Computed values

Calculations on Au2CuSr [R-3m] with r2SCAN meta-GGA yield a volume of 22.6 Å³ per atom.
Calculations on MgNa6Br6Cl2 [Fm-3m] with r²SCAN+rVV10 yield a volume of 25.5 Å³ per atom.